Compound  System  Method  Remark  Stable defect charge from VBM to CBM of amorphous InGa3Zn2O8 [e]
H_i point defect near the interface of a-Al2O3 on a-InGa3Zn2O8  2.6 Å into the amorphous Al2O3 from interface 1, bonded to 1 O at charge +1, bonded to 1 Al at charge -1  r2SCAN  one site in one model; shallow levels aren't counted  1